Computed values

At the r²SCAN+rVV10 level, a shorted MIM structure with iridium-terminated IrAl(001) plates and a (001)-oriented P4mm KNbO<sub>3</sub> insulator (17 cation layers, NbO<sub>2</sub>-terminated, CsCl-type IrAl strained to match the film, abrupt interfaces, single domain) (remark: not checked against measurements; the electrode is strained by up to 6.1%; sensitive to the k-mesh; carriers spilled into the film in r2SCAN+rVV10, so barriers and fields reflect a pinned band edge, not the interface) shows an electric displacement field in the film's middle of 27.9 μC/cm².